Simulation summary

## NaInF₃ in C2/m
r2SCAN results
In quadrupolar coupling constant CQ (absolute value): 425 MHz
highest nuclear quadrupole resonance frequency of indium: 70.0 MHz

## SrRh2Ga2B in P4/mmm
r2SCAN results
B quadrupolar coupling constant CQ (absolute value): 1.84 MHz
highest nuclear quadrupole resonance frequency of boron: 0.921 MHz

## Pt₆CuSb in P4/mmm
r2SCAN results
Sb quadrupolar coupling constant CQ (absolute value): 50.6 MHz
highest nuclear quadrupole resonance frequency of antimony: 15.2 MHz

## Zn₂OSe in I4̄2d
r2SCAN results
O quadrupolar coupling constant CQ (absolute value): 1.65 MHz
highest nuclear quadrupole resonance frequency of oxygen: 0.494 MHz
principal component of the electric field gradient at the selenium site: -7.03 ×10²¹ V/m²
η of the EFG at Se: 0.00

## SrLaCuGaO₅ in Cc
r2SCAN+U results
La quadrupolar coupling constant CQ (absolute value): 56.8 MHz
highest nuclear quadrupole resonance frequency of lanthanum: 12.0 MHz
principal component of the electric field gradient at the copper site: -11.6 ×10²¹ V/m²
η of the EFG at Cu: 0.11
Cu quadrupolar coupling constant CQ (absolute value): 62.0 MHz
highest nuclear quadrupole resonance frequency of copper: 31.0 MHz

## Mg₂ZnAs₂ in Ibam
r2SCAN results
Zn quadrupolar coupling constant CQ (absolute value): 3.96 MHz
highest nuclear quadrupole resonance frequency of zinc: 1.12 MHz
principal component of the electric field gradient at the arsenic site: 8.77 ×10²¹ V/m²
η of the EFG at As: 0.75
As quadrupolar coupling constant CQ (absolute value): 66.0 MHz
highest nuclear quadrupole resonance frequency of arsenic: 35.9 MHz

## YbMnIrGe₂ in I4̄m2
r2SCAN results
Ge quadrupolar coupling constant CQ (absolute value): 25.6 MHz
highest nuclear quadrupole resonance frequency of germanium: 4.02 MHz

## LaMgPd₄Al₂ in R3̄m
r2SCAN results
Mg quadrupolar coupling constant CQ (absolute value): 1.26 MHz
highest nuclear quadrupole resonance frequency of magnesium: 0.377 MHz
principal component of the electric field gradient at the aluminum site: 1.65 ×10²¹ V/m²
η of the EFG at Al: 0.00
Al quadrupolar coupling constant CQ (absolute value): 5.85 MHz
highest nuclear quadrupole resonance frequency of aluminum: 1.76 MHz

## ZrTa₂Ga₄ in I4/mmm
r2SCAN results
Ta quadrupolar coupling constant CQ (absolute value): 2038 MHz
highest nuclear quadrupole resonance frequency of tantalum: 437 MHz
principal component of the electric field gradient at the gallium site: -8.19 ×10²¹ V/m²
η of the EFG at Ga: 0.17
Ga quadrupolar coupling constant CQ (absolute value): 33.9 MHz
highest nuclear quadrupole resonance frequency of gallium: 17.0 MHz

## MoPd₄Pt₄ in I4/mmm
r2SCAN results
Pd quadrupolar coupling constant CQ (absolute value): 76.1 MHz
highest nuclear quadrupole resonance frequency of palladium: 22.3 MHz

## Ba4GaI2Br in P2/m
r2SCAN+rVV10 results
Br quadrupolar coupling constant CQ (absolute value): 26.6 MHz
highest nuclear quadrupole resonance frequency of bromine: 14.0 MHz

## Y₃Mg₂Zn₂ in C2/m
r2SCAN results
Zn quadrupolar coupling constant CQ (absolute value): 5.48 MHz
highest nuclear quadrupole resonance frequency of zinc: 1.56 MHz

## Ti₂TaNb₂B₆ in Cmmm
r2SCAN results
Ta quadrupolar coupling constant CQ (absolute value): 973 MHz
highest nuclear quadrupole resonance frequency of tantalum: 193 MHz
principal component of the electric field gradient at the niobium site: 3.15 ×10²¹ V/m²
η of the EFG at Nb: 0.99
Nb quadrupolar coupling constant CQ (absolute value): 24.4 MHz
highest nuclear quadrupole resonance frequency of niobium: 3.72 MHz

## Mg3PdGa in Pmmn
r2SCAN results
Ga quadrupolar coupling constant CQ (absolute value): 22.4 MHz
highest nuclear quadrupole resonance frequency of gallium: 11.4 MHz

## MgAuAl₄Ge₂ in R3̄m
r2SCAN results
Ge quadrupolar coupling constant CQ (absolute value): 4.34 MHz
highest nuclear quadrupole resonance frequency of germanium: 0.723 MHz

## Tl₂PbMo₂O₈ in R3̄m
r2SCAN results
Mo quadrupolar coupling constant CQ (absolute value): 2.04 MHz
highest nuclear quadrupole resonance frequency of molybdenum: 0.611 MHz